First-principles data

With PBEsol, we obtain for HgZn2Co3Zr3 [Amm2, no. 38] (Pm ordering, 50% unlike pairs) a DOS within ~0.4 eV of EF of 0.878 states/eV per atom, a spin polarization ratio near the Fermi energy of -3.82 %, a highest spin magnetic moment among all atomic sites of 0.359 μB and a total energy with respect to the Amm2 configuration with 33% unlike-atom pairs of 4.561 meV atom⁻¹.

With r²SCAN, we obtain for Sn2GeC5 [Amm2, no. 38] a volume of 12.3 Å3/atom.

With B3LYP, we obtain for SrAg2GeS2Se2 [P1] (-1% biaxial strain in the (010) plane) a computed direct band gap of 1.535 eV.

With PBEsol, we obtain for TiSnBa2O6 [Fm-3m, no. 225] a volume of 13.3 Å3/atom.

With MACE-MPA-0 (machine-learned potential), we obtain for SrNi2SiGe [I4mm] a formation enthalpy of -0.54 eV atom⁻¹.

With MACE-MPA-0 (machine-learned potential), we obtain for zincblende SiGe a volume of 21.7 Å3/atom.

Calculations on Mn4CaBaP4 [Pm, no. 6] with r²SCAN yield a DOS within ~0.2 eV of EF of 0.508 states/eV per atom, a spin polarization ratio near the Fermi energy of 3.15 % and a highest spin magnetic moment among all atomic sites of 4.050 μB.

With rev-vdW-DF2, we obtain for Ga4In2Te3S3 [Cm, no. 8] (+6.75% [010]/[001] shear strain) an energy relative to the unstrained structure of 3.683 meV atom⁻¹ and a stress in shear of 0.639 GPa.